DFT results

KLaTi2O6 [P4/mmm], N substituting for O (site 3 of 3), 1 in 24
functional: GGA-PBEsol
substitution energy E_sub: 5.43 eV

La5B2N4O2 [P-1, no. 2], S replacing O, substitution level 1/4
functional: vdW-DF-C09
remark: doubtful: it includes the strain energy of another functional's geometry
substitution energy E_sub: 2.26 eV

Cr3Si-type Nb3Rh, Li replacing Rh, substitution level 1/8
functional: GGA-PBEsol
substitution energy E_sub: 2.61 eV

A15 Mo3Al [Pm-3n, no. 223], Bi replacing Mo, substitution level 1/24
functional: LDA
remark: doubtful: it includes the strain energy of another functional's geometry
substitution energy E_sub: 4.16 eV

Sc2MnPd9 [P4/mmm, no. 123], Lu replacing Sc, substitution level 1/4
functional: HSE06
substitution energy E_sub: -0.09 eV

Eu2OI2 [Ibam, no. 72], S replacing O, substitution level 1/6
functional: HSE06
remark: doubtful: it includes the strain energy of another functional's geometry
substitution energy E_sub: 1.85 eV

Sc4IrPt2Zn [R-3m], La substituting for Sc (8-fold site), 1 in 16
functional: vdW-DF-C09
remark: doubtful: it includes the strain energy of another functional's geometry
substitution energy E_sub: 1.44 eV

C54 titanium disilicide [Fddd, no. 70], Mg replacing Ti, substitution level 1/12
functional: HSE06
substitution energy E_sub: 3.33 eV

SrHgO2 [R-3m, no. 166], Bi replacing Hg, substitution level 1/7
functional: GGA-PBEsol
substitution energy E_sub: 0.28 eV

ZnGePAs [Cc, no. 9], Se replacing P, substitution level 1/8
functional: PET-OMat-S (machine-learned potential)
substitution energy E_sub: 0.03 eV

ScZr3O [R-3m, no. 166], Hf replacing Zr, substitution level 1/21
functional: HSE06
remark: doubtful: it includes the strain energy of another functional's geometry
substitution energy E_sub: 0.18 eV

Cu3Sn2Bi [P63/mmc, no. 194], Sb replacing Sn, substitution level 1/12
functional: GGA-PBEsol
substitution energy E_sub: 0.07 eV